| Crystal | Symmetry | Case | Functional | Median free path ℓ of the phonons that carry heat [nm] | Median velocity of the phonons responsible for heat conduction [km/s] | Median phonon scattering time for heat-carrying modes [ps] |
|---|---|---|---|---|---|---|
| ZnCdTe2 | P-4m2, No. 115 | at a temperature of 300 K | r2SCAN+rVV10 | 91 | 1.7 | 57 |
| cubic SrF2 | - | at a temperature of 300 K | r2SCAN meta-GGA | 21 | 2.8 | 7.3 |
| Sr2LaPtO6 | P21/c | at 600 K | r2SCAN meta-GGA | 8.6 | 2.5 | 2.9 |
| Al5Pd4Ti | P4/mmm, No. 123 | at a temperature of 300 K | r2SCAN meta-GGA | 9.1 | 1.9 | 5.6 |
| SrCa2BiN | P4/mmm | at 300 K | r2SCAN+rVV10 | 8.4 | 2.3 | 6.5 |
| BiLaSrBaO6 | Pc, No. 7 | at a temperature of 300 K | r2SCAN meta-GGA | 18 | 2.4 | 6.4 |
| K2NaAlO3 | Cmme | at 600 K | r2SCAN meta-GGA | 3.3 | 3.0 | 1.3 |
| Ca2GeB2O7 | P-421m, No. 113 | at a temperature of 600 K | r2SCAN meta-GGA | 19 | 4.4 | 4.4 |
| ZnB4O7 | Cmcm, No. 63 | at a temperature of 300 K | r2SCAN meta-GGA | 130 | 5.3 | 20 |
| Nb7BaO9 | P4/mmm, No. 123 | at a temperature of 600 K | r2SCAN meta-GGA | 9.4 | 2.6 | 4.2 |
| ZnGeAsP | Cc | at 600 K | r2SCAN meta-GGA | 110 | 2.8 | 35 |
| arsenopyrite-type RhSb2 | - | at a temperature of 600 K | r2SCAN meta-GGA | 43 | 2.4 | 16 |